crystal; symmetry; theory; density of states N(E) averaged over approximately E_F ± 0.2 eV [states/eV per atom]
AgPt2Si; C2/m; r2SCAN meta-GGA; 0.302